Computed values

formula, space group, system, functional, remark, result
AlSb, F-43m, "in shear on (111) along [1-10], other stresses relaxed", DFT (r2SCAN), -, relative change in shear-plane spacing at 1.4% shear strain 0.0 %; relative change in shear-plane spacing at 3.5% shear strain 0.0 %; relative change in shear-plane spacing at 7% shear strain 0.1 %; relative change in shear-plane spacing at 10.5% shear strain 0.1 %; relative change in shear-plane spacing at 14% shear strain 0.2 %; relative change in shear-plane spacing at 17.5% shear strain 0.2 %
interstitial La in amorphous Ru72B28, -, "relaxed from the largest voids, mean over sites", PBEsol on r2SCAN geometries, not checked against measurements; a learned potential made the glass, solution energy referenced to bulk La 0.73 eV